Calculated properties

- Rb2Pd3S4 (Fmmm): HSE06 calculated band gap 2.20 eV